First-principles data

(NH4)2Cu3(PO3F)4 (space group No. 14) was studied in r2SCAN+rVV10, where its effective valence band density of states (300 K) equals 1.1e+21 cm^-3 and its E(VB) − E(VB−1) in the spin channel of the valence-band maximum equals 0.00 eV.
Within r2SCAN+U, FrRa2Ni2F9 (space group R3m) is found to have an effective valence band density of states (300 K) of 3.7e+20 cm^-3, an E(VB) − E(VB−1) in the spin channel of the valence-band maximum of 0.00 eV and an absolute VBM↑–VBM↓ separation of 0.18 eV.
Rb4Zr6BCl18 (space group C2/m) was studied in r2SCAN+rVV10, where its effective valence band density of states (300 K) equals 3.1e+20 cm^-3, its E(VB) − E(VB−1) in the spin channel of the valence-band maximum equals 0.00 eV and its absolute VBM↑–VBM↓ separation equals 0.10 eV.
Within r2SCAN+U+rVV10, NiPt(NH3)4(C2O4)2·4H2O (space group No. 23) is found to have an effective valence band density of states (300 K) of 5.3e+20 cm^-3, an E(VB) − E(VB−1) in the spin channel of the valence-band maximum of 0.10 eV and an absolute VBM↑–VBM↓ separation of 0.02 eV.
EuFe4Cm3O12 (space group No. 6) was studied in r2SCAN+U, where its effective valence band density of states (300 K) equals 5.1e+20 cm^-3, its E(VB) − E(VB−1) in the spin channel of the valence-band maximum equals 0.00 eV and its absolute VBM↑–VBM↓ separation equals 0.06 eV.
Within r2SCAN+U, LaTi6O12 (space group No. 8) is found to have an effective valence band density of states (300 K) of 7.1e+20 cm^-3, an E(VB) − E(VB−1) in the spin channel of the valence-band maximum of 0.01 eV and an absolute VBM↑–VBM↓ separation of 2.98 eV.
Within r2SCAN+rVV10, Tl3Ce2ScS6 (space group C2/m) is found to have an effective valence band density of states (300 K) of 1.2e+21 cm^-3, an E(VB) − E(VB−1) in the spin channel of the valence-band maximum of 0.00 eV and an absolute VBM↑–VBM↓ separation of 0.96 eV.
K4Np3MoO12 (space group No. 229) was studied in r2SCAN, where its effective valence band density of states (300 K) equals 4.9e+20 cm^-3, its E(VB) − E(VB−1) in the spin channel of the valence-band maximum equals 0.02 eV and its absolute VBM↑–VBM↓ separation equals 0.09 eV.
K2MnCl5 (space group No. 107) was studied in r2SCAN+U+rVV10, where its effective valence band density of states (300 K) equals 6.3e+19 cm^-3, its E(VB) − E(VB−1) in the spin channel of the valence-band maximum equals 0.42 eV and its absolute VBM↑–VBM↓ separation equals 0.59 eV.
CaNi2O4 (space group No. 141) was studied in r2SCAN+U, where its effective valence band density of states (300 K) equals 2.5e+19 cm^-3, its E(VB) − E(VB−1) in the spin channel of the valence-band maximum equals 0.23 eV and its absolute VBM↑–VBM↓ separation equals 0.70 eV.
Within r2SCAN+rVV10, CsPuHCl6 (space group No. 1) is found to have an effective valence band density of states (300 K) of 4.1e+20 cm^-3, an E(VB) − E(VB−1) in the spin channel of the valence-band maximum of 0.05 eV and an absolute VBM↑–VBM↓ separation of 0.61 eV.
Within r2SCAN, Na3Ba2NpO6 (space group C2/m) is found to have an effective valence band density of states (300 K) of 7.6e+20 cm^-3, an E(VB) − E(VB−1) in the spin channel of the valence-band maximum of 0.53 eV and an absolute VBM↑–VBM↓ separation of 2.05 eV.
Within r2SCAN+U, YTi(PO4)2 (space group No. 5) is found to have an effective valence band density of states (300 K) of 5.2e+20 cm^-3, an E(VB) − E(VB−1) in the spin channel of the valence-band maximum of 2.29 eV and an absolute VBM↑–VBM↓ separation of 2.23 eV.
Within r2SCAN+U, Ti2VO4 (space group No. 43) is found to have an effective valence band density of states (300 K) of 2e+20 cm^-3, an E(VB) − E(VB−1) in the spin channel of the valence-band maximum of 0.00 eV and an absolute VBM↑–VBM↓ separation of 0.10 eV.
LiCuRuF6 (space group Pc) was studied in r2SCAN, where its effective valence band density of states (300 K) equals 2.3e+20 cm^-3, its E(VB) − E(VB−1) in the spin channel of the valence-band maximum equals 0.00 eV and its absolute VBM↑–VBM↓ separation equals 0.61 eV.
Within r2SCAN+rVV10, C14H24Cu2O22 (space group No. 2) is found to have an effective valence band density of states (300 K) of 5.3e+20 cm^-3, an E(VB) − E(VB−1) in the spin channel of the valence-band maximum of 0.00 eV and an absolute VBM↑–VBM↓ separation of 0.16 eV.
KP2TeO8 (space group No. 147) was studied in r2SCAN, where its effective valence band density of states (300 K) equals 1.2e+21 cm^-3, its E(VB) − E(VB−1) in the spin channel of the valence-band maximum equals 1.51 eV and its absolute VBM↑–VBM↓ separation equals 1.43 eV.
AgCuF3 (space group I4/mmm) was studied in r2SCAN, where its effective valence band density of states (300 K) equals 1.3e+20 cm^-3, its E(VB) − E(VB−1) in the spin channel of the valence-band maximum equals 1.33 eV and its absolute VBM↑–VBM↓ separation equals 0.24 eV.
Within r2SCAN+U, NiTi3Sn2(PO4)6 (space group R3) is found to have an effective valence band density of states (300 K) of 1.5e+21 cm^-3, an E(VB) − E(VB−1) in the spin channel of the valence-band maximum of 0.00 eV and an absolute VBM↑–VBM↓ separation of 0.04 eV.
KFeTeO6 (space group No. 149) was studied in r2SCAN+U, where its effective valence band density of states (300 K) equals 1.5e+21 cm^-3, its E(VB) − E(VB−1) in the spin channel of the valence-band maximum equals 0.02 eV and its absolute VBM↑–VBM↓ separation equals 0.06 eV.
Within r2SCAN, Fr3PuF7 (space group No. 8) is found to have an effective valence band density of states (300 K) of 1.7e+21 cm^-3, an E(VB) − E(VB−1) in the spin channel of the valence-band maximum of 0.01 eV and an absolute VBM↑–VBM↓ separation of 1.71 eV.
Within r2SCAN+rVV10, Rb3La2NpSe6 (space group C2/m) is found to have an effective valence band density of states (300 K) of 1.6e+20 cm^-3, an E(VB) − E(VB−1) in the spin channel of the valence-band maximum of 0.00 eV and an absolute VBM↑–VBM↓ separation of 1.25 eV.
Within r2SCAN+U, NiTiO3 (space group P1) is found to have an effective valence band density of states (300 K) of 3.8e+20 cm^-3, an E(VB) − E(VB−1) in the spin channel of the valence-band maximum of 0.19 eV and an absolute VBM↑–VBM↓ separation of 0.04 eV.
C8H9CuN5O3S (space group No. 2) was studied in r2SCAN+rVV10, where its effective valence band density of states (300 K) equals 9.9e+19 cm^-3, its E(VB) − E(VB−1) in the spin channel of the valence-band maximum equals 0.43 eV and its absolute VBM↑–VBM↓ separation equals 0.12 eV.